DFT results

* TiO<sub>2</sub> in the rutile structure with La on 2 of the Ti sites and 1 O site left vacant in 8 formula units, lowest-energy configuration found, (110) film coherently strained to SnO<sub>2</sub>, space group P1: r2SCAN+rVV10 (remark: not checked against measurements; the rutile cell is probably only metastable; the rutile cell is partly reconstructed; for one orientation of the dopants; the film keeps a shear from its dopants' order) in-plane epitaxial strain applied through basal lattice constant a (positive for tension) -4.84 %, in-plane misfit strain from the c lattice constant (tensile positive) 3.64 %